With DFT (r2SCAN), we obtain for In2Pd (space group Im-3m, cubic) a shear modulus of 41 GPa and a Young's modulus of 107 GPa.

Calculations on Y3GeN2 (space group P63/mmc, hexagonal) with DFT (r2SCAN) yield a shear modulus of 82 GPa and a Young's modulus of 202 GPa.

With DFT (r2SCAN), we obtain for Pt2FeLi (space group P4/mmm, tetragonal) a largest atomic moment of 3.45 μB, a magnetisation of 0.88 T, a size of the spin polarisation at Fermi level of 48 % and a lead of parallel spins over the best other order of 5 meV per magnetic atom.

With r2SCAN, for its lowest face, we obtain for Rh7AsP3 (space group I4/mmm, tetragonal) a surface energy of 0.28 J/m².

With DFT (r2SCAN), we obtain for InLi (space group Pm-3m, cubic) a formation energy of -0.3 eV per atom.

With DFT (r2SCAN), we obtain for Ta2Ba4S9 (space group C2/c, monoclinic) a density of 4.73 g/cm³ and an energy above competing phases of 11 meV/atom.

With r2SCAN+rVV10, we obtain for YBO3 (space group R-3c, rhombohedral) a theoretical band gap of 5.8 eV.

Calculations on Ga3NiCa (space group I4mm, tetragonal) with DFT (r2SCAN) yield a magnetic moment of 0.0 μB per atom.

Calculations on Ta3Si (space group Cmcm, orthorhombic) with DFT (r2SCAN) yield a magnetic moment of 0.0 μB per atom.

Calculations on hexagonal Y2O3 (space group P-3m1, trigonal) with DFT (r2SCAN) yield a hole self-trapping energy of 0.33 eV and a depth of the self-trapped hole's level of 1.32 eV.

Calculations on a GaIn5Pt3K(001) slab (space group Pmmn, orthorhombic) with r2SCAN+rVV10 yield a surface energy of 0.2 J/m².

With DFT (r2SCAN), we obtain for Hf18Ti19Si17 (space group R3m) a shear modulus of 88 GPa and a Young's modulus of 220 GPa.

Calculations on a ReTa2N(10-14) slab (space group R-3m, rhombohedral) with DFT (r2SCAN) yield a surface energy of 2.0 J/m².

With DFT (r2SCAN), we obtain for LiAgF4 (space group I4/mcm) a magnetic moment of 0.0 μB per atom.

Calculations on Zr8Fe7CuF48 (space group C2/m, monoclinic) with r2SCAN+U yield a formation energy of -3.4 eV per atom.

Calculations on ScHfC (space group Pnma) with DFT (r2SCAN) yield a volume of 17 Å³ per atom.